Calculated properties

formula, case, functional, remark, "C 1s binding energy (referenced to the vacuum level of the adsorbate-free surface, calibrated to one measured line) [eV]"
amine-functionalized monoclinic HfO2(001) bearing 3.8 bridging NH2 and 3.8 bridging OH groups per square nanometer, "C atom (bonded to 3 H and C; C-C 1.50 Å) of intact adsorbed acetylacetone (enol), coverage = 0.95/nm2", r²SCAN ΔSCF on r²SCAN+rVV10 geometries, "its lab check passed, but had no case like this; the surface is metastable, as it has a lower form; at best metastable, as a reacted form is lower", 290.27
(101)-oriented α-cristobalite SiO2 with a single-silanol surface concentration of 4.9 × 10¹⁴ cm⁻², "C atom (in C4H11N2Sb; bonded to 2 H and N) of the adsorbed product of the step O-Sb(NMe2)2* + H → O-Sb(NMe2)(NMeCH2)* + H2 (earlier: Sb(NMe2)3 binds at O-H and loses NMe2 as HNMe2), coverage = 0.61/nm2", PBEsol ΔSCF on r²SCAN+rVV10 geometries, "its lab check passed, but had no case like this; the product may have lower forms; less sure, as electrons probably drifted into a level that the hole pulls down; about the mean of a spin-split line", 290.30